Simulation summary

Calculations on the (112) face of orthorhombic MgB₂C₂ (#64) (outermost layer a half-occupied layer of B₄C₂, subsurface C) with r2SCAN yield a tensile surface stress averaged over directions of 0.1 N/m. Calculations on the (010) face of monoclinic Ba₂GeP₂ (#14) (outermost layer Ge, subsurface 2 P) with r2SCAN+rVV10 yield a tensile surface stress averaged over directions of 0.4 N/m. With r2SCAN, we obtain for the (110) surface of Mg8Pd (I4/mmm) (ending in 2 Mg over Mg) a tensile surface stress averaged over directions of 1.3 N/m. With r2SCAN+rVV10, we obtain for the (011̄3) face of trigonal antimony(III) telluride (Sb₂Te₃) (#164) (outermost layer Te, subsurface Sb) a tensile surface stress averaged over directions of -0.1 N/m. Calculations on the (001) face of tetragonal uranium manganese germanide UMn₂Ge₂ (#139) (outermost layer a half-occupied layer of U, subsurface Ge) with r2SCAN yield a tensile surface stress averaged over directions of 0.1 N/m. With r2SCAN, we obtain for the (112) face of tetragonal NbBO₄ (#141) (outermost layer O, subsurface O and NbB) a tensile surface stress averaged over directions of 2.7 N/m. Calculations on the (100) face of monoclinic yttrium iridium oxide YIrO₅ (#15) (outermost layer O, subsurface O and YIrO) with r2SCAN yield a tensile surface stress averaged over directions of 0.0 N/m. With r2SCAN+rVV10, we obtain for the (011̄11) face of rhombohedral yttrium nitride Y₄N₃ (#166) (outermost layer Y, subsurface N) a tensile surface stress averaged over directions of 2.0 N/m. Calculations on the (110) face of Pt2Mo-type MoNi₂ (outermost layer MoNi₂, subsurface MoNi₂) with r2SCAN yield a tensile surface stress averaged over directions of 2.9 N/m. Calculations on the (110) face of cubic intermetallic MgAg₂Ga (#225) (outermost layer MgAg₂Ga, subsurface MgAg₂Ga) with r2SCAN yield a tensile surface stress averaged over directions of 2.2 N/m. With r2SCAN, we obtain for the (100) face of cubic zinc nitride (Zn₃N₂) (#206) (outermost layer a half-occupied layer of Zn, subsurface a half-occupied layer of N, a half-occupied layer of N, a half-occupied layer of N, a half-occupied layer of Zn and 2 Zn) a tensile surface stress averaged over directions of -0.8 N/m. Calculations on the (100) face of orthorhombic CaMoO₃ (outermost layer 2 O, subsurface Ca) with r2SCAN yield a tensile surface stress averaged over directions of 0.5 N/m.